Calculated properties

## CsKPdH4 (space group I-4m2, tetragonal), Rb dopant on a Cs site (Rb_Cs), 1 out of 4
DFT-r2SCAN results
substitution energy: -0.11 eV

## Al5PAsSb3 (space group R3m, rhombohedral), Ge dopant on an Al site (Ge_Al) (next to 3 P and 1 Sb), 1 out of 20
DFT-r2SCAN results
substitution energy: 1.69 eV

## Fe2Pt (space group Fd-3m, cubic), Ag dopant on a Pt site (Ag_Pt), 1 out of 8
rMS-RPBEl results
remark: doubtful: it includes the strain energy of another functional's geometry
substitution energy: 1.11 eV

## MgZnSi2P4 (space group I-4, tetragonal), As dopant on a P site (As_P), 1 out of 16
DFT-HSE06 results
substitution energy: 0.24 eV

## NbGe2 (space group P3_212, trigonal), Mo dopant on a Nb site (Mo_Nb), 1 out of 9
DFT-HSE06 results
substitution energy: 0.90 eV

## TaOCl2Br (space group C2/m, monoclinic), S dopant on a Cl site (S_Cl) (2-fold site), 1 out of 12
MACE-MPA-0+D3(BJ) (machine-learned potential) results
substitution energy: 1.21 eV

## IrNiSe4 (space group C2/m, monoclinic), Cl dopant on a Se site (Cl_Se) (next to 2 Ir and 1 Ni), 1 out of 24
r2SCAN+rVV10 results
remark: doubtful: it includes the strain energy of another functional's geometry
substitution energy: -0.51 eV

## Mg3Cd3S2Se4 (space group P3m1), Hg substituting for Cd (next to 3 S and 1 Se), 1 in 12
DFT-HSE06 results
remark: doubtful: it includes the strain energy of another functional's geometry
substitution energy: 1.05 eV

## Li2Ba2SbBi (space group P-6m2), As substituting for Bi, 1 in 4
r2SCAN+D3(BJ)+SOC results
substitution energy: -0.39 eV

## Ca2Pd2Ag (space group C2/m), Cu substituting for Ag, 1 in 6
DFT-HSE06 results
remark: doubtful: it includes the strain energy of another functional's geometry
substitution energy: 0.14 eV

## wurtz-stannite MgCu2SiS4, Cd dopant on a Cu site (Cd_Cu), 1 out of 8
DFT-r2SCAN results
substitution energy: 1.72 eV

## WC-type NbN (space group P-6m2), Ge substituting for Nb, 1 in 18
DFT-PBEsol results
substitution energy: 4.49 eV

## Sc5Ga3 (space group C2/m, monoclinic), In dopant on a Ga site (In_Ga) (site 2 of 2), 1 out of 12
DFT-PBEsol results
substitution energy: 0.49 eV

## IrGe4 (space group P3121), Zr substituting for Ir, 1 in 6
DFT-r2SCAN results
substitution energy: 2.04 eV

## CdAlAsSe (space group R3m), Hg substituting for Al, 1 in 7
DFT-r2SCAN results
substitution energy: 2.44 eV

## Cu2CdGeTe4 (space group I-42m), Sn substituting for Te, 1 in 16
DFT-PBEsol results
remark: doubtful
substitution energy: 1.07 eV